Computed values

- Sb_4 on β-Si3N4(10-10) (4.5 NH2 nm⁻² and 4.5 NH nm⁻²), putative global minimum, unreacted with the surface: r2SCAN+rVV10 (remark: this method missed its lab check) per-atom dissociation energy of the supported cluster into isolated adatoms 2.03 eV, energy cost of splitting off one atom as an isolated adatom 2.94 eV, per-atom atomization energy of the supported cluster, to free atoms and the bare surface 2.44 eV, binding energy relative to separate adsorbed clusters of 2 and 2 atoms (positive if bound) 2.55 eV
- a 6-atom Zn cluster on α-cristobalite SiO2(101) with 4.9 single silanols per nm², lowest form found, unreacted with the surface: r2SCAN+rVV10 (remark: this method missed its lab check) per-atom dissociation energy of the supported cluster into isolated adatoms 0.34 eV, energy per metal atom referenced to the bulk phase of the metal 1.19 eV, per-atom atomization energy of the supported cluster, to free atoms and the bare surface 0.50 eV, binding energy relative to separate adsorbed clusters of 4 and 2 atoms (positive if bound) 0.52 eV, binding energy relative to separate adsorbed clusters of 3 and 3 atoms (positive if bound) 1.06 eV
- Ru_3/H:Si(100)-(2×1), each dimer atom singly H-capped, lowest-energy configuration found, surface reaction allowed: DFT-PBEsol (remark: the same calculation in r2SCAN+rVV10 missed its lab check; an atom lies within the surface; the lowest form lies wholly beneath the top layer; it reacts with the surface, and a lower structure may well be missing) per-atom dissociation energy of the supported cluster into isolated adatoms 0.56 eV, energy per metal atom referenced to the bulk phase of the metal 0.92 eV